Simulation summary

We ran PBEsol on MgHg2Zn3Se6 [Pmm2] and found that its volume is 25.1 Å³ per atom.
When Al1 Nb1 O7 Sc2 [No. 12] (C2/m order with 0% unlike pairs) is calculated with PBEsol, the energy of formation is -3.14 eV per atom.
We ran LDA on SnVS2Se2 [P-3m1] and found that its bulk modulus is 39 GPa.
We ran HSE06 on Ag1 Co1 O6 Y2 [No. 148] (on the lattice of Y2CoCuO6) (remark: doubtful) and found that its largest spin moment on one atom is 0.726 μB.
We ran vdW-DF2 on Au1 Ga1 Pd1 Pt1 [No. 99] and found that its volume is 17.6 Å³ per atom.
When ordered Ge0.5625Si0.4375 [No. 156] is calculated with r2SCAN, the lattice constant a is 3.926 Å, the lattice constant c is 25.78 Å, the density is 4.103 g/cm³ and the mean distance to the nearest neighbour is 2.394 Å.
When ordered Ga0.8Al0.2P0.4As0.6 [No. 44] (+1.2% biaxial strain in the (010) plane) is calculated with HSE06, the theoretical smallest direct gap is 1.879 eV and the median energy of the optical transitions is 5.111 eV.
When Al1 Ga2 [No. 139] is calculated with PBEsol, the energy of formation is 0.02 eV per atom.